Computed values

With RPBE, we obtain for Co segregated at the Σ9 (114)[11̄0] symmetric tilt grain boundary in bcc W (one solute per 0.85 nm² of boundary area) (remark: the same calculation in r2SCAN missed its lab check) a segregation energy at the preferred site with respect to the substitutional position in bulk W (negative = exothermic) of -1.40 eV.